| Compound | Symmetry | Case | Theory | Result |
|---|---|---|---|---|
| rhombohedral Mn4GeS8 | R-3m, #166 | - | r²SCAN+rVV10 | electronic DOS in a window of about ±0.4 eV centered on the Fermi energy 0.319 states/eV per atom; spin polarization P close to the Fermi level 82.30 %; largest single-site spin moment (m_max) 4.130 μB |
| rhombohedral Ti3WRu4 | R-3m, #166 | - | DFT-HSE06 | electronic DOS in a window of about ±0.4 eV centered on the Fermi energy 0.658 states/eV per atom |
| Cu3AsS4 | P-43m | Co substituting for As, 1 in 4 | DFT (LDA) | electronic DOS in a window of about ±0.4 eV centered on the Fermi energy 0.485 states/eV per atom |
| SrMg11Ni | C2/m | - | DFT-HSE06 | electronic DOS in a window of about ±0.4 eV centered on the Fermi energy 0.455 states/eV per atom |
| FeAl6Si2 | P-62m | Ga substituting for Si, 1 in 6 | HISS+SOC | electronic DOS in a window of about ±0.4 eV centered on the Fermi energy 0.247 states/eV per atom |
| tetragonal Ti2WCu | P4/mmm, #123 | neutral W antisite on the Ti site, 32-atom cell | DFT-r2SCAN | electronic DOS in a window of about ±0.4 eV centered on the Fermi energy 0.934 states/eV per atom |
| monoclinic Sc4Te3S9 | Cm, #8 | - | r²SCAN+D3(BJ) | electronic DOS in a window of about ±0.4 eV centered on the Fermi energy 0.184 states/eV per atom; ScTe3–ScS3 mixing energy (Cmcm endmembers as reference) -60.36 meV per atom |
| triclinic VHf2NbC4 | P-1, #2 | - | HSE12 | electronic DOS in a window of about ±0.4 eV centered on the Fermi energy 0.286 states/eV per atom |
| tetragonal Ga3S4 | I41/amd, #141 | Cd-for-Ga substitution (4-fold site), 1 in 12 | DFT-PBEsol | electronic DOS in a window of about ±0.4 eV centered on the Fermi energy 0.227 states/eV per atom |
| tetragonal Ba2ZrRuO6 | I4/mmm, #139 | H-for-O substitution, 1 in 18 | DFT-r2SCAN | electronic DOS in a window of about ±0.4 eV centered on the Fermi energy 0.223 states/eV per atom; spin polarization P close to the Fermi level -97.37 %; total magnetic moment per cell 5 μB; largest single-site spin moment (m_max) 1.211 μB |
| NbSi7C8 | P-4m2 | - | DFT-r2SCAN | electronic DOS in a window of about ±0.4 eV centered on the Fermi energy 0.263 states/eV per atom |
| tetragonal Cu9ZnGa2 | P4/mmm, #123 | - | r²SCAN+rVV10 | electronic DOS in a window of about ±0.4 eV centered on the Fermi energy 0.274 states/eV per atom |
| monoclinic TaNb3Al12 | P2/m, #10 | neutral Nb antisite on the Al site (site 6 of 6), 32-atom cell | DFT-HSE06 | electronic DOS in a window of about ±0.4 eV centered on the Fermi energy 0.157 states/eV per atom |
| La2Pt4CuSi3 | C222 | Zn substituting for Pt (site 1 of 3), 1 in 12 | r²SCAN+rVV10 | electronic DOS in a window of about ±0.4 eV centered on the Fermi energy 0.441 states/eV per atom |
| orthorhombic Hf5In3 | Cmmm, #65 | neutral Hf vacancy (site 1 of 3), 32-atom cell | DFT-r2SCAN | electronic DOS in a window of about ±0.4 eV centered on the Fermi energy 0.744 states/eV per atom |
| NbIr3 | Pm-3m | Ag substituting for Nb, 25% Ag | HSEsol | electronic DOS in a window of about ±0.4 eV centered on the Fermi energy 0.499 states/eV per atom |